Computed values

Compound & Case & Method & Remark & Anharmonic frequency (Morse estimate) [cm⁻¹] \\
\hline
α-cristobalite SiO2(101) with 4.9 single silanols per nm² & band of the O-H stretch of weakly hydrogen-bonded OH bonded to Hf and Si (one mode per cell) at the reacting site after the step In-O-H* + HfCl4 → In-O-HfCl3* + HCl (earlier: InMe3 binds at O-H and loses Me as CH4, then H2O replaces the grafted group's Me with OH, releasing CH4 (twice)), 1.6 nm² cell & r²SCAN+rVV10 & such values missed their lab check in r2SCAN+rVV10; the product may have lower forms; rough for a hydrogen-bonded group & 3292 \\